BeP<sub>2</sub>O<sub>6</sub> (beryllium metaphosphate) (I-42d) by r²SCAN => computed lowest direct bandgap 7.05 eV
MgCd<sub>2</sub>Te<sub>3</sub> (Cmc2<sub>1</sub>) by HSE => computed lowest direct bandgap 2.13 eV, ρ<sub>calc</sub> 5.03 g/cm³, decomposition energy ΔE<sub>d</sub> (compound minus competing phases) 4 meV/atom
LaAlAs2 (P21/c) by r2SCAN+rVV10 => computed lowest direct bandgap 1.49 eV
Ba2MnTaO6 (I4/mmm) by r2SCAN+U => computed lowest direct bandgap 1.35 eV
SiTeSe (P2<sub>1</sub>/c) by r2SCAN+rVV10 => computed lowest direct bandgap 1.78 eV
BaSr<sub>5</sub>O<sub>6</sub> (C2/m) by HSE => computed lowest direct bandgap 4.44 eV
TiGeO<sub>4</sub> (Cmcm) by HSE => computed lowest direct bandgap 3.36 eV
SrMnFe<sub>3</sub>O<sub>7</sub> (C2) by HSE => computed lowest direct bandgap 2.98 eV, ρ<sub>calc</sub> 4.56 g/cm³